ZrAu2Hg in #225 was studied in r2SCAN, where its theoretical density equals 14.86 g/cm³, its cohesive energy equals 3.64 eV atom⁻¹ and its total DOS at the Fermi energy equals 0.375 per eV per atom. Within r²SCAN (on a learned potential's structures, which DFT didn't relax again where its forces were small, with any size correction from that potential's own relaxations), Rb2MgO2 in #72 (ion: Mg, by: vacancy, directions: 1) is found to have a Mg migration energy E_m (vacancy mechanism) of 2.63 eV.